{"compound": "hydroxylated (101) face of α-cristobalite SiO2 with 4.9 OH nm⁻² present as single silanols", "system": "band of the Si-O stretch of OH bonded to Si (mixed with the bend of OH bonded to Si; motion of the slab's own bonds; 3 modes per cell) at the reacting site before the step O-H* + MoOCl4 → O-MoOCl3* + HCl, in-plane cell area of 1.6 nm²", "method": "r²SCAN+rVV10", "remark": "not checked against measurements", "infrared intensity per cell for polarization perpendicular to the surface [km/mol]": 390}
{"compound": "hydroxylated monoclinic HfO2(-111), with 2.3 terminal OH and 2.3 bridging OH per nm²", "system": "band of the skeletal bend at C bonded to Mo and O (mixed with the skeletal bend at Mo bonded to five C and O; skeletal bend at O bonded to C and Hf; the highest in wavenumber of 3 such; 2 modes per cell) at the reacting site after the step Mo(CO)6 → Mo(CO)5* + CO, 1.3 nm² cell", "method": "rev-vdW-DF2", "remark": "not checked against measurements; the product may have lower forms", "infrared intensity per cell for polarization perpendicular to the surface [km/mol]": 0.7}